GGA-PBEsol run on Hf2Zr2Al3 in Cmmm finished: density of states within about 0.4 eV of the Fermi level = 0.568 states/eV per atom
PBEsol+U+SOC run on paramontroseite vanadium(IV) oxide in Pnma finished: density of states within about 0.4 eV of the Fermi level = 0.124 states/eV per atom, largest spin moment on one atom = 1.090 μB, largest orbital moment on one atom, in size = 0.012 μB